First-principles data

Calculations on H at an interstitial site in RhSi in Pnma with r²SCAN yield a relaxation volume V_rel calculated with a supercell of 192 lattice sites of 2.9 Å^3, a d_min(defect–Rh) of 1.79 angstrom and a Bader charge on the H point-defect atom of -0.10 e.
Calculations on Br at an interstitial site in Ru in P63/mmc (most stable position, Br coordination: 4 Ru) with r²SCAN (remark: rough, from a coarse k-mesh) yield a trace of the relaxation volume tensor of 27.2 Å^3.